compound, symmetry, functional, result
CaRu2B2, "I4/mmm, No. 139", r2SCAN, avg. Bader vol. (Ca) 14.1 Å³; avg. Bader vol. (Ru) 19.7 Å³; avg. Bader vol. (B) 12.0 Å³
BaCdPoO, "P63mc, No. 186", r2SCAN+rVV10, avg. Bader vol. (Ba) 28.5 Å³; avg. Bader vol. (Cd) 23.1 Å³; avg. Bader vol. (Po) 45.0 Å³; avg. Bader vol. (O) 19.5 Å³
CaGe2As2, "P42mc, No. 105", r2SCAN, avg. Bader vol. (Ca) 16.0 Å³; avg. Bader vol. (Ge) 20.4 Å³; avg. Bader vol. (As) 31.8 Å³
BiMnSe2Cl, "C2/m, No. 12", r2SCAN+rVV10, avg. Bader vol. (Bi) 24.6 Å³; avg. Bader vol. (Mn) 12.2 Å³; avg. Bader vol. (Se) 28.6 Å³; avg. Bader vol. (Cl) 29.7 Å³
SrGa2PaI8, P2/m, r2SCAN+rVV10, avg. Bader vol. (Sr) 20.7 Å³; avg. Bader vol. (Ga) 24.5 Å³; avg. Bader vol. (Pa) 22.6 Å³; avg. Bader vol. (I) 52.2 Å³
TaW7, "Im-3m, No. 229", r2SCAN, avg. Bader vol. (Ta) 13.6 Å³; avg. Bader vol. (W) 16.4 Å³
manganous fluoride, "Pa-3, No. 205", r2SCAN+U, avg. Bader vol. (Mn) 10.1 Å³; avg. Bader vol. (F) 13.0 Å³
Hf5TaCo6, "Immm, No. 71", r2SCAN, avg. Bader vol. (Hf) 13.9 Å³; avg. Bader vol. (Ta) 16.0 Å³; avg. Bader vol. (Co) 17.0 Å³
C16H9ClO4, "P-1, No. 2", r2SCAN+rVV10, avg. Bader vol. (C) 9.4 Å³; avg. Bader vol. (H) 6.3 Å³; avg. Bader vol. (O) 15.9 Å³; avg. Bader vol. (Cl) 30.4 Å³
SrNi2Al3, "Cmcm, No. 63", r2SCAN, avg. Bader vol. (Sr) 19.3 Å³; avg. Bader vol. (Ni) 23.4 Å³; avg. Bader vol. (Al) 12.5 Å³
Mg14HfAl, Amm2, r2SCAN, avg. Bader vol. (Mg) 16.6 Å³; avg. Bader vol. (Hf) 65.7 Å³; avg. Bader vol. (Al) 42.7 Å³
Cu5Au, Cm, r2SCAN, avg. Bader vol. (Cu) 11.6 Å³; avg. Bader vol. (Au) 17.4 Å³
MgFe3B2, P6422, r2SCAN, avg. Bader vol. (Mg) 5.4 Å³; avg. Bader vol. (Fe) 12.8 Å³; avg. Bader vol. (B) 9.4 Å³
Ca2ZnWN4, "Pmn21, No. 31", r2SCAN, avg. Bader vol. (Ca) 13.2 Å³; avg. Bader vol. (Zn) 12.3 Å³; avg. Bader vol. (W) 12.6 Å³; avg. Bader vol. (N) 17.4 Å³
Ti10CrBi4Sb, "I422, No. 97", r2SCAN, avg. Bader vol. (Ti) 13.6 Å³; avg. Bader vol. (Cr) 19.0 Å³; avg. Bader vol. (Bi) 30.6 Å³; avg. Bader vol. (Sb) 27.8 Å³
Cu3Au3Al2, Pmmm, r2SCAN, avg. Bader vol. (Cu) 12.4 Å³; avg. Bader vol. (Au) 21.4 Å³; avg. Bader vol. (Al) 7.2 Å³